DFT results

rev-vdW-DF2 run on reaction of adsorbed Ti(C2H5)F3 with adsorbed H to form adsorbed TiF3 and adsorbed C2H6 on the Al-terminated (110) facet of Al3Ti finished: TS Ti···C distance (bond cleavage) = 2.28 Å, transition-state C–H distance for the bond being formed = 1.53 Å, TS imaginary mode frequency with a frozen slab (absolute value) = 852 cm-1, q_ads(TS), net Bader charge = -1.76 e, ZPE(TS) − ZPE(reactant state) = -0.02 eV